We ran r2SCAN+U on Li2FeAlO4 in C2221 and found that its net magnetic moment is 0.00 μB/atom. We ran r2SCAN on orthorhombic MnPt₂Si in Cmcm and found that its density is 13.17 g/cm³, its energy above competing phases is 2 meV/atom, its cohesive energy is 5.54 eV/atom and its states at Fermi level is 0.23 per eV per atom. When Ti3Ni4Ga2 in P-3m1 is calculated with r2SCAN, the density is 7.44 g/cm³, the energy above competing phases is 35 meV/atom, the cohesive energy is 4.76 eV/atom and the states at Fermi level is 0.71 per eV per atom. We ran r2SCAN+U on trigonal CoLa₈BaSi₆O₂₆ in P3 and found that its shear modulus is 48 GPa and its Young's modulus is 127 GPa.